Calculated properties

We ran hybrid DFT (HSE06) on TeO2 in Fdd2 (at 5 GPa) and found that its unit-cell edge length a is 7.834 Å, its length of lattice vector b is 10.26 Å, its lattice constant c is 4.281 Å, its mass per unit volume is 6.159 g/cm^3, its mean NN distance is 1.876 Å and its shortest O nearest-neighbour distance is 1.876 Å. Experimentally, TeO2 (tetragonal, P41212) at ambient pressure has a density of 5.99 g/cm³ (298 K, X-ray density).
When Ba2ZrGeO6 in Fm-3m is calculated with rigid-ion Morse (force field), the volume per atom is 13 Å^3/atom.
When ZrTa3Si4Te4 in I4mm (-1.2% biaxial strain in the (001) plane) is calculated with r2SCAN+D3(BJ), the lowest optical phonon frequency at Γ (imaginary shown as negative) is 72.88 cm-1.
When monoclinic CdSbP in C2 (+1.5% strain applied along the [100] axis) is calculated with B3LYP, the volume per atom is 29 Å^3/atom.
When KMgP in P4/nmm is calculated with PET-MAD-S 1.6 (machine-learned potential), the volume per atom is 25 Å^3/atom.
We ran r2SCAN+SOC on orthorhombic Ge<sub>2</sub>Sn<sub>5</sub>C in Amm2 and found that its volume per atom is 27 Å^3/atom.
We ran DFT (PBEsol) on rhombohedral SnKP in R3m and found that its volume per atom is 29 Å^3/atom.
We ran DFT (r2SCAN) on InAu2Sb in Pm and found that its volume per atom is 22 Å^3/atom.